Computed values

Compound  Space group  Theory  Result
AsBr₆Na₃  No. 14  r²SCAN+rVV10  volume 27.2 Å³ per atom
Cl₈K₃Na₃V  No. 166  r²SCAN+U+rVV10  field gradient Vzz (K) -1.92 ×10²¹ V/m²; field gradient's asymmetry (K) 0.25; quadrupole coupling size (K) 2.81 MHz; highest NQR line (K) 1.42 MHz; field gradient Vzz (Na) 0.40 ×10²¹ V/m²; field gradient's asymmetry (Na) 0.27